monoclinic SnGeO3 [C2/c, #15]; DFT (r2SCAN); mean on site force constant (Sn): 159 N/m; mean on site force constant (Ge): 534 N/m; mean on site force constant (O): 236 N/m
ZrMn2 [P63/mmc]; DFT (r2SCAN); mean on site force constant (Zr): 136 N/m; mean on site force constant (Mn): 127 N/m
monoclinic Mn5CrO12 [C2/m, #12]; r2SCAN+U+rVV10; mean on site force constant (Mn): 458 N/m; mean on site force constant (Cr): 389 N/m; mean on site force constant (O): 247 N/m
CsC4O3SF9 [P21]; r2SCAN+rVV10; mean on site force constant (Cs): 42 N/m; mean on site force constant (C): 774 N/m; mean on site force constant (O): 381 N/m; mean on site force constant (S): 1241 N/m; mean on site force constant (F): 276 N/m
trigonal Ba2SrS3 [P-3m1, #164]; r2SCAN+rVV10; mean on site force constant (Ba): 78 N/m; mean on site force constant (Sr): 74 N/m; mean on site force constant (S): 68 N/m
orthorhombic GdCuO3 [Pnma, #62]; DFT (r2SCAN); mean on site force constant (Gd): 197 N/m; mean on site force constant (Cu): 370 N/m; mean on site force constant (O): 183 N/m
hexagonal Sr3CoN3 [P63/m, #176]; DFT (r2SCAN); mean on site force constant (Sr): 103 N/m; mean on site force constant (Co): 319 N/m; mean on site force constant (N): 145 N/m
orthorhombic K(NH3)2NH2 [C2221, #20]; r2SCAN+rVV10; mean on site force constant (K): 45 N/m; mean on site force constant (N): 651 N/m; mean on site force constant (H): 254 N/m
monoclinic HfS2 (hafnium disulfide) [P21/m, #11]; DFT (r2SCAN); mean on site force constant (Hf): 194 N/m; mean on site force constant (S): 143 N/m
monoclinic K2Ag4S3 [C2/m, #12]; DFT (r2SCAN); mean on site force constant (K): 31 N/m; mean on site force constant (Ag): 52 N/m; mean on site force constant (S): 78 N/m
monoclinic LaAu2O4 [C2/c, #15]; DFT (r2SCAN); mean on site force constant (La): 151 N/m; mean on site force constant (Au): 326 N/m; mean on site force constant (O): 162 N/m
tetragonal K2SrP4O12 [I-4, #82]; DFT (r2SCAN); mean on site force constant (K): 33 N/m; mean on site force constant (Sr): 124 N/m; mean on site force constant (P): 1033 N/m; mean on site force constant (O): 378 N/m